Within r2SCAN on HSE06 geometries, a Sb-on-La substitution (Sb_La) in hexagonal La2O3 (space group P-3m1, no. 164) (charge -1, spin 1/2, about Cs symmetry, nucleus: O with 5 La at 2.43 to 2.82 Å, 2.8 Å from the atom with the most spin) (remark: this charge is never the stable one; in a test radical the isotropic part was over 25% off the all-electron value) is found to have an isotropic ¹⁷O hyperfine constant A_iso of -22.6 MHz and an anisotropic ¹⁷O hyperfine coupling constant b (A∥ = a + 2b) of -7.58 MHz. Within PBEsol ΔSCF on r2SCAN+rVV10 geometries, a surface Si atom (bonded to O and 2 C, and to O of the adsorbate; 1.5 Å below the adsorbate-free surface's top heavy atom) beside reacted 2,2,6,6-tetramethyl-3,5-heptanedione (enol) (turned into C12H23O2 (with CH3 from the slab, on Si)) on amorphous SiO2 terminated with 2.1 OSiMe3 and 2.1 OH per nm² (coverage 0.69 × 10¹⁴ cm⁻²) (remark: its lab check passed, but had no case like this; one small patch, and a learned potential made the glass; the surface is metastable, as it has a lower form; other products may be lower) is found to have an E_B(Si 2p3/2) (adsorbate-free surface E_vac = 0, calibrated to one experimental line) of 106.11 eV and a Si 2p3/2 binding energy shift relative to the substrate peak of -2.02 eV. Within rev-vdW-DF2, adsorbed HCO on Mo(110) with preadsorbed Br at 6.2 atoms/nm² (surface cell area 1.12 nm²) is found to have a smallest bond length between C of the adsorbate and Mo of the surface of 2.13 Å, a smallest bond length between O of the adsorbate and Mo of the surface of 2.13 Å, a r(C–H) within the adsorbate of 1.10 Å and a r(C–O) within the adsorbate of 1.41 Å. Si diffusion in bulk bcc W was studied in r2SCAN (remark: this method missed its lab check), where its energy of substitutional Si above the most favourable Si configuration there equals 0.00 eV and its E(Si_W + V_W pair) − E(most stable Si state there) equals 3.23 eV. Within CCSD(T)//PBE0-D3(BJ), the gas-phase reaction NiCl2(C2H4) → NiCl2 + C2H4 (remark: the program warned about an electronic state) is found to have a bond strength as the dissociation enthalpy at T = 298 K of 61.3 kJ mol⁻¹. Diffusion of the S_O-V_O complex in rutile GeO2 (space group P42/mnm, no. 136) (path: the lowest for long-range travel within one plane, charge +2) was studied in HSE06 (remark: a rival form or path lies close; not checked against measurements), where its activation volume for migration (positive when the barrier increases with pressure) equals 2.9 Å³, its strain derivative of the migration barrier for biaxial strain in the (001) plane (tensile positive) equals -49 meV/%, its (∂E_m/∂ε)_min over orientations, uniaxial stress along [100], tension positive equals -39 meV/% and its max. dE_m/dε over orientations (uniaxial stress ∥ [100], tensile ε > 0) equals 12 meV/%. A Si atom (in SiH3; bonded to 3 H, and to Si of the surface) of reacted Si2H6 (split into SiH3 (on Si) and H4OSi (with OH from the slab, with no bond to the surface)) on Si0.5Ge0.5(100), with OH on each dimer's Si and H on its Ge, on alternate sides of the row (coverage 0.82 per nm²) was studied in r2SCAN ΔSCF on r2SCAN+rVV10 geometries (remark: not checked against measurements; one random arrangement of the alloy; other products may be lower), where its Si 2p3/2 core-level shift (CLS) from the line of Si with bonds to 3 H and to Si in gas-phase Si2H6 equals -2.10 eV, its initial-state Si 2p3/2 binding energy shift with respect to Si bound to 3 H and another Si in gaseous Si2H6 equals -0.10 eV and its ΔBE_final-state(Si 2p3/2) vs. Si bonded to 3 H and Si in Si2H6(g) equals -2.00 eV. The reaction S-S + HCl → S-Cl + H-S of one molecule with one S-S bond in vitreous GeS2 (bond with the minimum transition-state energy among those sampled) was studied in r2SCAN on r2SCAN+rVV10 geometries (remark: barely checked against measurements; a learned potential made the glass; probably about 0.2 eV too low, to judge by coupled cluster on molecules; the molecule may have easier ways to react; a higher saddle may lie on the way), where its reaction barrier measured from the molecule's most stable state beside the bond equals 1.24 eV. Within RPBE//rev-vdW-DF2, CH3CH2CH3(ads) → CH3CH2CH2(ads) + H(ads) on Al/Cu-terminated θ-CuAl2(101) is found to have an apparent activation energy relative to the gas-phase reactant of 2.00 eV. Within DD-r2SCAN, Si on N's site next to interstitial H in beta-Si3N4 (space group P63/m) (on the N site with 3 Si neighbours at a mean 1.74 Å, net spin 0 μB at charge +2 and 1 μB at charge +1, in a metastable form at charge +2) (remark: one charge is never the lowest (negative U); the pair isn't bound at some charges) is found to have a (+2/+1) thermodynamic transition level above the valence band edge of 1.91 eV and a (+2/+1) thermodynamic transition level below the conduction band edge of 5.04 eV. Within HSE06, a Cr-on-Sn substitution (Cr_Sn) in rutile SnO2 (charge +1, spin 1/2, about D2h symmetry, nucleus: Sn with 6 O at 2.05 to 2.15 Å, 3.69 Å from the atom with the most spin, mean of 4 alike) (remark: the ground state is unsure; the isotropic part lacks core polarization) is found to have an isotropic component of the tin-119 hyperfine tensor of -53.9 MHz and an anisotropic ¹¹⁹Sn hyperfine coupling constant b (A∥ = a + 2b) of -1.75 MHz. A Te-on-O substitution (Te_O) in bixbyite In2O3 (total spin moment of 1 μB in the +3 charge state and 0 μB in the +2 charge state, with a metastable structure in the +2 charge state) was studied in HSE06 (remark: it has rearranged away from the named sites; one charge is never the lowest (negative U); such values missed their lab check), where its lattice relaxation energy in charge state +3, starting from the relaxed structure of charge state +2 equals 1.09 eV, its mean number of phonons emitted (Huang–Rhys factor) on relaxing in charge state +3 from the charge +2 geometry equals 43, its energy of the effective phonon mode at charge +3, 1D configuration coordinate for the +3/+2 transition equals 21 meV and its energy of the effective phonon mode at charge +2, 1D configuration coordinate for the +3/+2 transition equals 19 meV.